Calculated properties

crystal	system	method	remark	result
clean Ru(0001) surface	bis(ethylcyclopentadienyl)ruthenium adsorbed on a full inhibitor layer of 1-hexyne (bound by BuCCH → C6H9* + ½ H2; 6.3 per nm²), 1.57 nm² cell, gas at 10 Pa	transition-state theory on r²SCAN+rVV10	not checked against measurements; with estimated vibrations	log10 θ_mol,eq (fractional, non-reactive) at 250 °C -9.5
NH2/NH-terminated amorphous Si3N4 (4.3 NH2/nm², 4.3 NH/nm²)	butanal adsorbed, 1.16 nm² cell, gas at 10 Pa	transition-state theory on optB88-vdW//r²SCAN+rVV10	not checked against measurements; one patch of a glass that a learned potential made; the slab has a lower form	log10 θ_mol,eq (fractional, non-reactive) at 250 °C -6.0
TiN (100), bare	dicarbonyl(methylcyclopentadienyl)(nitrosyl)molybdenum adsorbed on a full inhibitor layer of acetic acid (bound by AcOH → C2H3O2* + ½ H2; 5.6 per nm²), 1.78 nm² cell, gas at 10 Pa	transition-state theory on r²SCAN+rVV10	not checked against measurements; with estimated vibrations	log10 θ_mol,eq (fractional, non-reactive) at 250 °C -9.9
methylated a-SiO2 representing SiOCH, with surface densities of 2.8 nm⁻² for Si-CH3 and 1.4 nm⁻² for OH	butyl(dimethylamino)dimethylsilane adsorbed, 1.45 nm² cell, gas at 10 Pa	transition-state theory on r²SCAN+rVV10	not checked against measurements; one patch of a glass that a learned potential made; the slab may have a lower form	log10 θ_mol,eq (fractional, non-reactive) at 250 °C -5.7
a-HfO2 slab with 6.7 surface OH per nm²	tetrakis(dimethylamido)hafnium adsorbed on a full inhibitor layer of hexanethiol (bound by HexSH + OH* → C6H13S* + H2O; 4.2 per nm²), 1.19 nm² cell, gas at 10 Pa	transition-state theory on HSE06-D3(BJ)//r²SCAN+rVV10	not checked against measurements; one patch of a glass that a learned potential made; with estimated vibrations	log10 θ_mol,eq (fractional, non-reactive) at 250 °C -9.1
clean W(110) surface	tetrakis(dimethylamido)hafnium adsorbed on a full inhibitor layer of (diethylamino)trimethylsilane (bound by SiMe3(NEt2) → SiC7H18N* + ½ H2; 2.0 per nm²), less one molecule per cell,, 1.48 nm² cell, gas at 10 Pa	transition-state theory on rev-vdW-DF2//r²SCAN+rVV10	not checked against measurements; with estimated vibrations	log10 θ_mol,eq (fractional, non-reactive) at 250 °C -6.1
clean Pt(111) surface	MoCl5 adsorbed, 1.07 nm² cell, gas at 10 Pa	transition-state theory on optB88-vdW//r²SCAN+rVV10	not checked against measurements; includes a change of the surface's moments; its electronic state is in doubt	log10 θ_mol,eq (fractional, non-reactive) at 250 °C 0.0
a-Al2O3 slab with 7.2 surface OH per nm²	MoCl5 adsorbed on a full inhibitor layer of HCOOH (bound by HCOOH + OH* → CHO2* + H2O; 4.5 per nm²), less one molecule per cell,, 1.11 nm² cell, gas at 10 Pa	transition-state theory on HSE06-D3(BJ)//r²SCAN+rVV10	not checked against measurements; one patch of a glass that a learned potential made; the slab has a lower form; with estimated vibrations	log10 θ_mol,eq (fractional, non-reactive) at 400 °C -1.5
clean Mo(110) surface	MoO2Cl2 adsorbed on a full inhibitor layer of trimethoxy(phenyl)silane (bound by SiPh(OMe)3 → SiC9H13O3* + ½ H2; 1.3 per nm²), 1.54 nm² cell, gas at 10 Pa	transition-state theory on optB88-vdW//r²SCAN+rVV10	not checked against measurements; with estimated vibrations	log10 θ_mol,eq (fractional, non-reactive) at 400 °C 0.0
hydroxylated m-ZrO2(-111) with 4.5 bridging OH/nm²	dicarbonyl(cyclopentadienyl)(ethyl)ruthenium adsorbed, 1.33 nm² cell, gas at 10 Pa	transition-state theory on optB88-vdW//r²SCAN+rVV10	not checked against measurements	log10 θ_mol,eq (fractional, non-reactive) at 250 °C -6.5